At the PBEsol level, the (11-20) surface of TiCrC2 (R-3m) (7.3 Å film) (remark: doubtful) shows a surface energy σ of 3.14 J m-2.